Computed values

Formula  Symmetry  Method  Permittivity at 633 nm (ε1)  Permittivity at 633 nm (ε2)
Sr3Au4In2Ga2  P-3m1  r²SCAN  -8.8  14
CoGeNiTi  F-43m, No. 216  r²SCAN  8.4  12
CrPd5Au2  I4/mmm  r²SCAN  -9.2  15
La5Al2Sn5  C2/m  r²SCAN  1.7  18
AgCaGaMg  F-43m, No. 216  r²SCAN  -15  14
Hf4Ru7Si6  Im-3m, No. 229  r²SCAN  24  17
InPt8Y3  R3m, No. 160  r²SCAN  9.3  27
Ge4Pt2Rh  C2/m, No. 12  r²SCAN  2.2  22
CoMo2Ni  Pmmm, No. 47  r²SCAN  -2.6  31
Ir2MnNi  P4/mmm, No. 123  r²SCAN  -7.9  36
CaMg2Sn2  I4/mmm  r²SCAN  9.2  25
Al3Pt4Ti  Pmma, No. 51  r²SCAN  0.71  20